Co1 Fe6 Ge1 (space group P4/mmm); r2SCAN meta-GGA; Im ε_inter at ħω = 0.5 eV: 49; Im ε_inter at ħω = 0.75 eV: 42; Im ε_inter at ħω = 1 eV: 38; Im ε_inter at ħω = 1.25 eV: 33; Im ε_inter at ħω = 1.5 eV: 26; Im ε_inter at ħω = 2 eV: 20
ScCd2Sn (space group P4/mmm); r2SCAN meta-GGA; Im ε_inter at ħω = 0.5 eV: 22; Im ε_inter at ħω = 0.75 eV: 20; Im ε_inter at ħω = 1 eV: 27; Im ε_inter at ħω = 1.25 eV: 39; Im ε_inter at ħω = 1.5 eV: 45; Im ε_inter at ħω = 2 eV: 25
La3ZrPd12 (space group P4/mmm); r2SCAN meta-GGA; Im ε_inter at ħω = 0.5 eV: 22; Im ε_inter at ħω = 0.75 eV: 5.9; Im ε_inter at ħω = 1 eV: 2.5; Im ε_inter at ħω = 1.25 eV: 2.7; Im ε_inter at ħω = 1.5 eV: 3.8; Im ε_inter at ħω = 2 eV: 24
CoNi4Zn (space group P4/mmm); r2SCAN meta-GGA; Im ε_inter at ħω = 3 eV: 11; Im ε_inter at ħω = 5 eV: 6.0
Cu1 Ge6 Tb2 (space group Amm2); r2SCAN meta-GGA; Im ε_inter at ħω = 3 eV: 16; Im ε_inter at ħω = 5 eV: 8.6
Au3 Pt1 Zn8 (space group Fmmm); r2SCAN meta-GGA; Im ε_inter at ħω = 0.5 eV: 40; Im ε_inter at ħω = 0.75 eV: 37; Im ε_inter at ħω = 1 eV: 25; Im ε_inter at ħω = 1.25 eV: 22; Im ε_inter at ħω = 1.5 eV: 18; Im ε_inter at ħω = 2 eV: 11
F2 Hg1 In2 (space group I4/mmm); r2SCAN meta-GGA; Im ε_inter at ħω = 3 eV: 14; Im ε_inter at ħω = 5 eV: 3.5
Ba3 Nb2 S7 (space group I4/mmm); r2SCAN+rVV10; Im ε_inter at ħω = 3 eV: 9.8; Im ε_inter at ħω = 5 eV: 4.7
C4 Cu1 Sc3 (space group Immm); r2SCAN meta-GGA; Im ε_inter at ħω = 0.5 eV: 32; Im ε_inter at ħω = 0.75 eV: 27; Im ε_inter at ħω = 1 eV: 24; Im ε_inter at ħω = 1.25 eV: 17; Im ε_inter at ħω = 1.5 eV: 13; Im ε_inter at ħω = 2 eV: 10
Y4Pd3Ge (space group Pmm2); r2SCAN meta-GGA; Im ε_inter at ħω = 3 eV: 9.3; Im ε_inter at ħω = 5 eV: 7.3
La2RhSn8 (space group P4/mmm); r2SCAN meta-GGA; Im ε_inter at ħω = 3 eV: 15; Im ε_inter at ħω = 5 eV: 6.6
Co6 Mo1 Nb1 (space group P-6m2); r2SCAN meta-GGA; Im ε_inter at ħω = 3 eV: 31; Im ε_inter at ħω = 5 eV: 9.6
Fe2 Ir1 Nb1 (space group P4/mmm); r2SCAN meta-GGA; Im ε_inter at ħω = 0.5 eV: 58; Im ε_inter at ħω = 0.75 eV: 43; Im ε_inter at ħω = 1 eV: 38; Im ε_inter at ħω = 1.25 eV: 39; Im ε_inter at ħω = 1.5 eV: 38; Im ε_inter at ħω = 2 eV: 33
quadruple perovskite NaMn7O12 (space group Im-3); r2SCAN+U; Im ε_inter at ħω = 3 eV: 3.5; Im ε_inter at ħω = 5 eV: 7.4
Au1 La1 Sn2 (space group P21/m); r2SCAN meta-GGA; Im ε_inter at ħω = 3 eV: 18; Im ε_inter at ħω = 5 eV: 7.1
Ir1 Sc2 Zr1 (space group Cmcm); r2SCAN meta-GGA; Im ε_inter at ħω = 3 eV: 11; Im ε_inter at ħω = 5 eV: 8.2
ordered Mg0.6Zn0.4 (space group Immm); r2SCAN meta-GGA; Im ε_inter at ħω = 0.5 eV: 57; Im ε_inter at ħω = 0.75 eV: 57; Im ε_inter at ħω = 1 eV: 73; Im ε_inter at ħω = 1.25 eV: 49; Im ε_inter at ħω = 1.5 eV: 41; Im ε_inter at ħω = 2 eV: 27
LaY4Mg (space group P4/mmm); r2SCAN meta-GGA; Im ε_inter at ħω = 3 eV: 9.9; Im ε_inter at ħω = 5 eV: 3.3
Al3 Cu1 Mg3 Si2 (space group P-62m); r2SCAN meta-GGA; Im ε_inter at ħω = 0.5 eV: 24; Im ε_inter at ħω = 0.75 eV: 17; Im ε_inter at ħω = 1 eV: 12; Im ε_inter at ħω = 1.25 eV: 42; Im ε_inter at ħω = 1.5 eV: 39; Im ε_inter at ħω = 2 eV: 39
Ga1 Ni6 Zr1 (space group P4/mmm); r2SCAN meta-GGA; Im ε_inter at ħω = 3 eV: 15; Im ε_inter at ħω = 5 eV: 7.7
S3 Ta1 (space group C2/m); r2SCAN+rVV10; Im ε_inter at ħω = 0.5 eV: 2.1; Im ε_inter at ħω = 0.75 eV: 2.2; Im ε_inter at ħω = 1 eV: 1.6; Im ε_inter at ħω = 1.25 eV: 2.8; Im ε_inter at ħω = 1.5 eV: 3.2; Im ε_inter at ħω = 2 eV: 2.4
Hf2IrIn (space group P4/mmm); r2SCAN meta-GGA; Im ε_inter at ħω = 3 eV: 17; Im ε_inter at ħω = 5 eV: 14
Nb5Ge2Sb (space group I4/mcm); r2SCAN meta-GGA; Im ε_inter at ħω = 0.5 eV: 93; Im ε_inter at ħω = 0.75 eV: 40; Im ε_inter at ħω = 1 eV: 30; Im ε_inter at ħω = 1.25 eV: 26; Im ε_inter at ħω = 1.5 eV: 21; Im ε_inter at ħω = 2 eV: 18
AcMg4In2 (space group R-3m); r2SCAN meta-GGA; Im ε_inter at ħω = 3 eV: 14; Im ε_inter at ħω = 5 eV: 2.7